LAK on r2SCAN geometries gives an O atom (bonded to 1 In and 3 Ga; to 1 In and 2 Ga without the defect; 3.77 Å from the defect) at interstitial H (charge -1; as a hydroxyl; nearest metals Ga at 2.3 Å, In at 2.5 Å, In at 2.5 Å, In at 2.8 Å and Ga at 3.1 Å) in In-Ga-O in the amorphous phase (In:Ga at. ratio 1:2) (remark: such values missed their lab check; a learned potential made the glass; metals trap two of the electrons, and in HSE06 such forms are almost never as stable as charge +1; includes a lasting rearrangement of the glass) a ¹⁷O QCC (C_Q) of -1.93 MHz.
HSE06 on r2SCAN geometries predicts that an O atom (bonded to 2 In and 1 Ga; 3.22 Å from the defect) at an O vacancy with one H 2.6 Å away (charge -1; as H on metal; the missing O was bonded to 1 In and 2 Ga; the metals nearest to the vacant site are Ga at 1.4 Å, In at 1.9 Å, Ga at 2.1 Å, Zn at 3.1 Å and Ga at 3.4 Å) in non-crystalline In–Ga–Zn oxide with [In]:[Ga]:[Zn] = 1:4:1 (remark: such values missed their lab check; a learned potential made the glass; metals trap two of the electrons, and in HSE06 such forms are almost never as stable as charge +1) has a ¹⁷O QCC (C_Q) of 5.26 MHz.
HSE06 on r2SCAN geometries gives an O atom (bonded to 1 In and 3 Zn; 3.67 Å from the defect) at an O vacancy (charge +2; the missing O was bonded to 4 Zn; nearest metals Zn at 1.9 Å, Zn at 1.9 Å, Zn at 2.1 Å, Zn at 2.3 Å and Zn at 3.4 Å) in amorphous In-Zn oxide (In:Zn = 1:5) (remark: such values missed their lab check; a learned potential made the glass; includes a lasting rearrangement of the glass) a ¹⁷O QCC (C_Q) of -2.48 MHz.
LAK on r2SCAN geometries gives an O atom (bonded to 3 In and 1 Ga at 1.86 to 2.27 Å) in amorphous In-Ga oxide (In:Ga = 3:1) (defect-free, quenched sample 6) (remark: such values missed their lab check; a learned potential made the glass) a ¹⁷O QCC (C_Q) of -1.60 MHz.
r2SCAN with semicore states gives an O atom (bonded to 2 In, 1 Ga and 1 Zn at 1.85 to 2.28 Å) in non-crystalline In–Ga–Zn oxide with [In]:[Ga]:[Zn] = 5:1:6 (defect-free, quenched sample 7) (remark: such values missed their lab check; a learned potential made the glass) a ¹⁷O QCC (C_Q) of -1.92 MHz.
r2SCAN predicts that an O atom (bonded to 2 In, 1 Ga and 1 Zn; 3.26 Å from the defect) at an O vacancy holding one H (charge +1; as H on metal; the missing O was bonded to 3 In and 1 Ga; nearest metals In at 2.3 Å, In at 2.4 Å, Ga at 2.4 Å, In at 2.5 Å and Ga at 2.8 Å) in non-crystalline In–Ga–Zn oxide with [In]:[Ga]:[Zn] = 2:3:1 (remark: such values missed their lab check; a learned potential made the glass) has a ¹⁷O QCC (C_Q) of -4.55 MHz and a η$_{Q}$ of 0.52.
r2SCAN gives an O atom (bonded to 4 Ga; 3.97 Å from the defect) at interstitial H (charge +1; as a hydroxyl; nearest metals Ga at 2.4 Å, Ga at 2.5 Å, Ga at 2.5 Å, Ga at 2.6 Å and Ga at 3.0 Å) in Ga$_{2}$O$_{3}$ with an amorphous structure (remark: such values missed their lab check; a learned potential made the glass) a ¹⁷O QCC (C_Q) of 2.21 MHz and a η$_{Q}$ of 0.40.
HSE06 on r2SCAN geometries gives an O atom (bonded to 4 In; 3.82 Å from the defect) at an O vacancy (charge +2; the missing O was bonded to 3 In; nearest metals In at 2.3 Å, In at 2.3 Å, In at 2.4 Å, Zn at 3.1 Å and In at 3.6 Å) in In-Zn-O in the amorphous phase (In:Zn at. ratio 2:1) (remark: such values missed their lab check; a learned potential made the glass) a ¹⁷O QCC (C_Q) of -0.51 MHz.